Cu on Si's site in diamond cubic Si in Fd-3m (charge 0, spin 1/2, about Cs symmetry, nucleus: Si with 4 Si at 2.36 to 2.37 Å, 3.87 Å from the atom with the most spin, mean of 2 alike) was studied in r2SCAN on HSE06 geometries (remark: not the lowest state that a search found; not HSE06's ground state; may be spin-contaminated; sensitive to the k-mesh; the isotropic part lacks core polarization), where its isotropic hyperfine constant a(²⁹Si) equals -12.8 MHz and its ²⁹Si dipolar hyperfine coupling T (A∥ = a_iso + 2T) equals -3.11 MHz.